formula	symmetry	system	theory	calculated smallest direct gap [eV]	measured
AuAlBr4	Cmmm	-	PBEsol0	1.694	-
Cd8S5Se3	P3m1	-	r2SCAN	1.123	-
4H-SiC	-	under an applied pressure of 5 GPa	GW (G₀W₀@PBE)	4.297	SiC (cubic, F-43m) at ambient pressure: smallest direct gap = 6.0 eV (300 K)
ordered PbHf0.5Ti0.5O3	Fm-3m, cubic	-	HSE03	3.775	-